Calculated properties

| Formula | Space group | Case | Theory | Distance between Br and its nearest neighbor As in the +1 charge state [angstrom] | Br dopant offset from the lattice site at q = +1 [angstrom] | Distance between Br and its nearest neighbor As in the -1 charge state [angstrom] | Br dopant offset from the lattice site at q = -1 [angstrom] |
|---|---|---|---|---|---|---|---|
| As2Se3 | No. 12 | Br substituting for Se, 4i Wyckoff site, 3 As neighbours, mean distance 2.62 Å | r2SCAN+rVV10 | 2.74 | 0.08 | 2.59 | 0.40 |